{"formula": "the transition state in the aqueous cleavage of the In-N bond of In(OH)F(H2O)-NHIn(OH)2(H2O) (a cluster model of InN) by OH⁻", "case": "3 further explicit waters, etchant at 1 mol/L, hydrolysis; at this point: In-N breaks", "xc": "B3LYP-D4/C-PCM", "In-N bond distance (bond to the leaving group) [Å]": 3.145, "magnitude of the imaginary frequency ν‡ [cm-1]": 108}
{"formula": "gaseous In(NHMe)3", "xc": "PBE0-D3(BJ)", "R(In-N), central atom-ligand [Å]": 2.019, "q_IAO of the central In [e]": 1.10, "QTAIM charge on the central In [e]": 1.60}